First-principles data

1. conversion of surface-bound cyclo[CCHCHCH(O)CHCH] to cyclo[CCCHCH(O)CHCH] by O adatoms, with OH* as co-product, on Ir(100): RPBE//rev-vdW-DF2 (remark: the barrier may be too low, as DFT didn't follow the whole path) E$_{act}$ vs. separately adsorbed reactants 1.38 eV
2. surface reaction Rh(CH$_{2}$CHCH$_{2}$)$_{3}$* + O* ⟶ Rh(CH$_{2}$CHCH$_{2}$)$_{2}$* + CH$_{2}$CHCH$_{2}$O* on the Rh(111) slab: optB88-vdW//rev-vdW-DF2 (remark: the same calculation in rev-vdW-DF2 missed its lab check; a lower path, on which other bonds change too, may exist; the barrier may be far too high, as the path may not begin at the reactant's lowest pose; only an estimate, as no saddle converged) E$_{act}$ vs. separately adsorbed reactants 0.65 eV